First-principles data

Crystal & Functional & Remark & Result \\
\hline
film of monoclinic XeF$_4$ (11-1) on rhombohedral GeSb$_2$Te$_4$ (0001) & r²SCAN+rVV10 with HSE06 band edges & - & valence-band edge of XeF$_4$ above that of GeSb$_2$Te$_4$ -4.49 eV; conduction-band edge of XeF$_4$ above that of GeSb$_2$Te$_4$ -0.0705 eV \\
Fm-3m Cu(100) on P2/c InNbO4(010) & r²SCAN+rVV10 & - & shortest interatomic distance across the interface 1.98 Å; interface dipole Δ 0.101 eV \\
Fdd2 Au2O3(100) on R-3m YOF(0001) & r²SCAN+rVV10 & - & work of separation (WoS) 0.390 J/m^2; shortest interatomic distance across the interface 2.58 Å; interface dipole Δ 0.231 eV \\
1L-CaFI/1L-ZrS$_2$ & r²SCAN+rVV10 & - & binding energy E$_b$ 11.3 meV Å⁻²; d$_{interlayer}$ 3.56 Å; interface dipole Δ -0.119 eV \\
Pa-3 CuS2(100) on Pm-3m CoAl(110) & r²SCAN+rVV10 & - & work of separation (WoS) 2.16 J/m^2; shortest interatomic distance across the interface 2.14 Å; contact potential difference Φ(CuS$_2$) − Φ(CoAl) 0.331 eV \\
R-3m Sb(0001) on Im-3m Ta(110) & r²SCAN+rVV10 & - & work of separation (WoS) 1.86 J/m^2; shortest interatomic distance across the interface 2.72 Å; contact potential difference Φ(Sb) − Φ(Ta) -0.861 eV \\
Ir (001)/LaScO$_3$ (010) stack & r²SCAN+rVV10 & this method failed a lab check: a work of adhesion's change between two substrates & contact angle (CA) 119 deg \\
Au (001)/CaTiO$_3$ (001) stack & r²SCAN+rVV10 & - & vertical distance across the interface 2.22 Å \\
orthorhombic IrSi (010) grown on tetragonal NbBO$_4$ (100) & r²SCAN+rVV10 & this method failed a lab check: work of separation & work of separation (WoS) 1.73 J/m^2 \\
cubic TbMg (100) grown on tetragonal ZnGa$_2$S$_4$ (100) & r²SCAN+rVV10 & this method failed a lab check: work of separation & work of separation (WoS) 3.25 J/m^2 \\
film of tetragonal HfO$_2$ (001) on tetragonal BaSe$_3$ (001) & r²SCAN+rVV10 with HSE06 band edges & - & valence-band edge of HfO$_2$ above that of BaSe$_3$ -2.26 eV; conduction-band edge of HfO$_2$ above that of BaSe$_3$ 2.18 eV \\
Ir$_3$Ru gate on HfSiO$_4$ & r2SCAN & a learned potential made the glass; this method failed a lab check: effective work function on HfO₂ & effective workfunction Φ$_{eff}$ 4.89 eV \\